Computed values

| formula | case | theory | remark | piezoelectrically stiffened longitudinal sound velocity along the c axis [km/s] |
|---|---|---|---|---|
| beryllium- and titanium-codoped wurtzite GaN, with 8.33% and 8.33% of cation sites occupied, respectively | fully relaxed Ga40Be4Ti4N48 supercell, one special quasi-random structure | r2SCAN+rVV10 | not checked against measurements | 8.07 |